DFT results

Cl-atom loss on electron ionization of gaseous CClBr2I (products: CBr2I⁺ + Cl + 2 e⁻)
functional: CCSD(T)//ωB97X-D3(BJ)
thermochemical threshold energy at 0 K: 10.54 eV